compound; space group; system; theory; remark; defect formation energy [eV]
LuReNiAl; F-43m, cubic; neutral missing aluminum atom (VAl), relative to the pure elements, supercell of 32 atoms; PBE; doubtful: it includes the strain energy of another functional's geometry; 4.51
MgCdZnO3; P3m1, trigonal; neutral missing oxygen atom (VO) (next to 3 Mg and 1 Zn), relative to the pure elements, supercell of 36 atoms; LDA; doubtful: it includes the strain energy of another functional's geometry; 5.92
CdHgZnS3; P3m1, trigonal; neutral missing sulfur atom (VS) (next to 3 Cd and 1 Hg), +2% biaxial strain in the (0001) plane of the ordered structure, 24-atom supercell, referenced to the pure elements; PBEsol; -; 2.70
NaInSe2; R-3m, rhombohedral; neutral copper interstitial (Cu_i), relative to the pure elements, supercell of 28 atoms; PET-OMat-S (machine-learned potential); -; 0.75
Si3GeO8; P1; neutral Ge-on-Si antisite (site 2 of 3), 24-atom cell, from the pure elements; PBEsol+D3(BJ); doubtful: it includes the strain energy of another functional's geometry; 3.64
ZrTiPd2Si4; Pm, monoclinic; neutral native palladium interstitial (Pd_i), relative to the pure elements, supercell of 32 atoms; PBEsol; doubtful: the cell, or its vacuum, may be too small for this result; -0.50
WMoSe3Te; P3m1; neutral W vacancy, 24-atom cell, from the pure elements; PET-OMat-S+D3(BJ) (machine-learned potential); -; 4.32
Pt2AgZn; Pmmm, orthorhombic; neutral platinum-on-zinc antisite defect (PtZn), in-plane biaxial strain of +1%, (100)-oriented ({100} in the tetragonal setting), supercell size 32 atoms, elemental reference states; PET-MAD-S 1.6 (machine-learned potential); -; 1.23
MgAg; R-3m, rhombohedral; neutral missing silver atom (VAg), magnesium-rich, 32 atoms/cell; PBEsol; -; 0.77
orthorhombic BTO; -; neutral hydrogen interstitial (H_i), relative to the pure elements, supercell of 30 atoms; MACE-MPA-0 (machine-learned potential); -; 0.30
NaCuO; I4/mmm, tetragonal; neutral missing copper atom (VCu), relative to the pure elements, supercell of 36 atoms; PBE+D3(BJ); doubtful: it includes the strain energy of another functional's geometry; 1.32
Al2B3N5; C2, monoclinic; neutral missing nitrogen atom (VN) (site 2 of 3), relative to the pure elements, supercell of 30 atoms; PBE; doubtful: it includes the strain energy of another functional's geometry; 5.02